Computed values

At the HSE06 on r2SCAN geometries level, rhombohedral InGaZnO4 (R3m) with Ta substituting for 25% of the Zn (3.1×10²¹ dopants per cm³) (periodically doped crystal, Ga and Zn segregated by layer, neutral dopants in a Cs configuration, cell held at the pristine r2SCAN size and shape, no spin-orbit interaction) (remark: not checked against measurements; another form is close in energy, and other methods may prefer it) shows a root-mean-square matrix element for electron scattering by dopants, multiplied by the cell volume, at wavevector transfer 1.12 Å⁻¹ and 2.69 eV from the band edge of 48 eV Å³.

At the TASK on r2SCAN geometries level, the monoclinic β polymorph of Ga2O3 (C2/m) with O-site H doping (site fraction 5.56%, dopant density 3.2×10²¹/cm³) (periodic neutral impurity centers of Cs symmetry, first shell of 3 Ga with 1 in tetrahedral coordination, pristine r2SCAN lattice vectors, non-SOC calculation) (remark: not checked against measurements; another form is close in energy, and other methods may prefer it; its carriers are neither clearly free nor bound) shows a root-mean-square matrix element for electron scattering by dopants, multiplied by the cell volume, at wavevector transfer 0.87 Å⁻¹ and 1.74 eV from the band edge of 150 eV Å³.

At the LAK on r2SCAN geometries level, SnO2 (P42/mnm) heavily doped with Ti to 1.1×10²¹ cm⁻³ (4.17% substitution of Sn) (periodic dopants in charge state q = 0, undoped lattice parameters from r2SCAN, w/o SOC) (remark: not checked against measurements) shows a root-mean-square matrix element for electron scattering by dopants, multiplied by the cell volume, at wavevector transfer 0.65 Å⁻¹ and 1.50 eV from the band edge of 83 eV Å³.

According to TASK on r2SCAN geometries, Se-doped ZnO (P63mc, 1.39% of O sites substituted, 5.9×10²⁰ cm⁻³) (periodic dopants in charge state q = 0, undoped lattice parameters from r2SCAN, w/o SOC) (remark: not checked against measurements) has a root-mean-square matrix element for electron scattering by dopants, multiplied by the cell volume, at wavevector transfer 0.40 Å⁻¹ and 0.54 eV from the band edge of 60 eV Å³.

According to LAK on r2SCAN geometries, the monoclinic β polymorph of Ga2O3 (C2/m) with O-site Cl doping (site fraction 5.56%, dopant density 3.2×10²¹/cm³) (periodic array of neutral dopants, site beside 3 Ga (1 of them tetrahedral), at the undoped r2SCAN lattice, no spin-orbit coupling) (remark: not checked against measurements) has a root-mean-square matrix element for electron scattering by dopants, multiplied by the cell volume, at wavevector transfer 0.87 Å⁻¹ and 1.74 eV from the band edge of 27 eV Å³.

According to LAK on r2SCAN geometries, InAs (F-43m) with Te on 3.7% of the As sites (6.6×10²⁰ cm⁻³) (periodic array of neutral dopants, at the undoped r2SCAN+rVV10 lattice, no spin-orbit coupling) (remark: not checked against measurements) has a root-mean-square matrix element for electron scattering by dopants, multiplied by the cell volume, at wavevector transfer 0.60 Å⁻¹ and 1.21 eV from the band edge of 22 eV Å³.

According to LAK on r2SCAN geometries, SiGe:Bi (F-43m, N_Bi = 2.2×10²⁰ cm⁻³, 0.926% of Si sites) (ordered alloy, periodically repeated neutral dopants, lattice constants fixed at the undoped r2SCAN values, no SOC) (remark: not checked against measurements) has a root-mean-square matrix element for electron scattering by dopants, multiplied by the cell volume, at wavevector transfer 0.38 Å⁻¹ and 0.00 eV from the band edge of 79 eV Å³.

At the LAK on r2SCAN geometries level, Sn-doped Si3Ge (P-4m2, 0.694% of Si sites substituted, 2.5×10²⁰ cm⁻³) (ordered alloy, periodic array of neutral dopants, site beside 2 Si and 2 Ge, at the undoped r2SCAN lattice, site symmetry mm2, no spin-orbit coupling) (remark: not checked against measurements; another form is close in energy, and other methods may prefer it) shows a root-mean-square matrix element for electron scattering by dopants, multiplied by the cell volume, at wavevector transfer 0.38 Å⁻¹ and 0.18 eV from the band edge of 14 eV Å³.

According to HSE06 on r2SCAN geometries, SiGe:Sb (F-43m, N_Sb = 3.7×10²⁰ cm⁻³, 1.56% of Si sites) (ordered alloy, periodically repeated neutral dopants, lattice constants fixed at the undoped r2SCAN values, no SOC) (remark: not checked against measurements) has a root-mean-square matrix element for electron scattering by dopants, multiplied by the cell volume, at wavevector transfer 0.57 Å⁻¹ and 0.04 eV from the band edge of 3 eV Å³.

According to LAK on r2SCAN geometries, the 3C polytype of SiC (F-43m) with tellurium substituting for 3.7% of the carbon at a dopant density of 1.8×10²¹ cm⁻³ (periodic dopants in charge state q = 0, undoped lattice parameters from r2SCAN, w/o SOC) (remark: not checked against measurements; its carriers just fill a band of the ordered array, and might be free in a random alloy) has a root-mean-square matrix element for electron scattering by dopants, multiplied by the cell volume, at wavevector transfer 0.96 Å⁻¹ and 0.89 eV from the band edge of 170 eV Å³.

According to LAK on r2SCAN geometries, SiGe:P (F-43m, N_P = 7.3×10²⁰ cm⁻³, 3.12% of Si sites) (ordered alloy, periodically repeated neutral dopants, lattice constants fixed at the undoped r2SCAN values, no SOC) (remark: not checked against measurements) has a root-mean-square matrix element for electron scattering by dopants, multiplied by the cell volume, at wavevector transfer 0.57 Å⁻¹ and 0.04 eV from the band edge of 10 eV Å³.

According to LAK on r2SCAN geometries, the monoclinic β polymorph of Ga2O3 (C2/m) with Ga-site Tl doping (site fraction 4.17%, dopant density 1.6×10²¹/cm³) (neutral dopant in a periodic supercell, site coordinated by 6 O, undoped r2SCAN lattice parameters, Cs site symmetry, without SOC) (remark: not checked against measurements) has a root-mean-square matrix element for electron scattering by dopants, multiplied by the cell volume, at wavevector transfer 0.67 Å⁻¹ and 1.21 eV from the band edge of 130 eV Å³.

At the HSE06 on r2SCAN geometries level, the monoclinic β polymorph of Ga2O3 (C2/m) with Ga-site Ge doping (site fraction 4.17%, dopant density 1.6×10²¹/cm³) (neutral dopant in a periodic supercell, site coordinated by 4 O, undoped r2SCAN lattice parameters, Cs site symmetry, without SOC) (remark: not checked against measurements; another form is close in energy, and other methods may prefer it) shows a root-mean-square matrix element for electron scattering by dopants, multiplied by the cell volume, at wavevector transfer 0.67 Å⁻¹ and 1.21 eV from the band edge of 76 eV Å³.

At the TASK on r2SCAN geometries level, rhombohedral InGaZnO4 (R3m) with Al substituting for 25% of the Ga (3.1×10²¹ dopants per cm³) (layered Ga/Zn ordering, periodically repeated neutral impurities, r2SCAN lattice of the pure host crystal, spin-orbit coupling not included) (remark: not checked against measurements) shows a root-mean-square matrix element for electron scattering by dopants, multiplied by the cell volume, at wavevector transfer 1.12 Å⁻¹ and 2.69 eV from the band edge of 28 eV Å³.

According to TASK on r2SCAN geometries, rhombohedral InGaZnO4 (R3m) with Si substituting for 25% of the In (3.1×10²¹ dopants per cm³) (layered Ga/Zn ordering, periodically repeated neutral impurities, r2SCAN lattice of the pure host crystal, spin-orbit coupling not included) (remark: not checked against measurements) has a root-mean-square matrix element for electron scattering by dopants, multiplied by the cell volume, at wavevector transfer 1.12 Å⁻¹ and 2.69 eV from the band edge of 18 eV Å³.

At the DFT (r2SCAN) level, ZnO:S (P63mc, [S] = 1.2×10²¹ cm⁻³, 2.78% of O sites) (periodic dopants in charge state q = 0, undoped lattice parameters from r2SCAN, w/o SOC) (remark: not checked against measurements) shows a root-mean-square matrix element for electron scattering by dopants, multiplied by the cell volume, at wavevector transfer 0.60 Å⁻¹ and 1.05 eV from the band edge of 36 eV Å³.